First-principles data

Compound  Space group  Case  Functional  Result
KH<sub>2</sub>PO<sub>3</sub>S  #8  -  LAK  direction-averaged hole mass m<sub>h</sub> (harmonic mean) 6.237 mₑ
Ni3In  P63/mmc  -0.8% uniaxial strain along [0001]  DFT (PBEsol)  D(E) averaged from about 0.2 eV below to about 0.2 eV above E<sub>F</sub> 1.095 states/eV per atom; DOS spin polarization near E<sub>F</sub> -37.91 %; highest spin magnetic moment among all atomic sites 0.175 μ_B; E<sub>strain</sub> 0.496 meV atom⁻¹; applied uniaxial stress (σ > 0 for tension) -1.944 GPa